{"compound": "NiSi2", "space_group": "Fm-3m", "system": "Ti_Ni", "method": "r²SCAN", "remark": "not checked against measurements; the real crystal may never be dilute in its defects; only metastable, as the same atoms are lower as a pair", "ΔEf relative to the most stable Ti site (Si-rich limit set by E_f = 0 for a native defect) [eV]": 0.18}